formula, space group, case, theory, calculated band gap [eV], lab value
(112̄0) BiPd surface, "P6₃/mmc, No. 194", thickness t = 4.3 Å, DFT-PBEsol, 0.00, "bulk BiPd (orthorhombic, Cmc21): band gap = 0 eV (a metal, no gap)"
(100) polar orthorhombic ZrO₂ surface, -, thickness t = 7.9 Å, DFT-PBEsol, 3.60, bulk ZrO2 (phase not stated): band gap = 5.8 eV (indirect)